AlGa4InSb6 (010) (Cm, #8), 13.1 Å slab | GGA-PBEsol | γ_surf: 0.46 J m-2
Fe5VC2 (P2_1, #4) | GGA-PBEsol | mean atomic volume: 9.0 Å³ per atom
VHf2N3 (10-10) (P-3m1, #164), 10.8 Å slab | r2SCAN+SOC (remark: doubtful) | D(E) averaged from about 0.2 eV below to about 0.2 eV above EF: 0.429 states/eV per atom
Al3IrCa3Si2, (10-10) film, ≈12-Å-thick layer with the outermost Ca substituted by Sr, indices in the ordered crystal's lattice basis | r²SCAN | D(E) averaged from about 0.2 eV below to about 0.2 eV above EF: 0.571 states/eV per atom
CoV7 (100) (I4/mmm, #139), 10.3 Å slab | r²SCAN | E_vac − EF: 4.78 eV
ordered In0.8Al0.2As0.6Sb0.4 (R3m, #160), Bi(Sb) defect (next to 4 In), on 1 of 8 sublattice sites | optB86b-vdW | D(E) averaged from about 0.4 eV below to about 0.4 eV above EF: 0.069 states/eV per atom
Sn2Sc2Mg (P4/mbm, #127) | LAK | reflectance R at λ = 589 nm: 53.51 % | refractive index n (λ = 589 nm): 2.774 | extinction coefficient κ (λ = 589 nm): 3.102 | refractive index n (λ = 193 nm): 1.000 | extinction coefficient κ (λ = 193 nm): 2.421
MgZrPtPd (F-43m), (110) surface, 9.2 Å film | HSE (remark: doubtful: it includes the strain energy of another functional's geometry) | γ_surf: 1.40 J m-2